First-principles data

Within r2SCAN+rVV10 shifted to the HSE06 gap, PbCeAg2Br8 in P-1 is found to have a theoretical optical absorption onset relative to Eg of 0.18 eV, a direct absorption onset at α = 10 μm⁻¹ of 2.16 eV, a direct-transition absorption coefficient α(589 nm) of 8.5 per μm and an ideal PCE at 0.5 μm absorber thickness (direct transitions only) of 27.7 %.